## Ra2VNbO6 (Fm-3m), neutral O vacancy, 30-atom cell
HSE06 results
remark: not the ground state
net spin moment of the cell: 8 μB
largest spin moment on one atom: 1.995 μB

## K2BaMnV2O8 (No. 164), Ba_K^×, 28-atom cell
r²SCAN+rVV10 results
net spin moment of the cell: 11 μB
largest spin moment on one atom: 4.262 μB